First-principles data

A neutral H interstitial in MgZn2O3 [P2/m] (48-atom cell) was studied in PBE, where its greatest distance moved by any host atom equals 0.267 angstrom.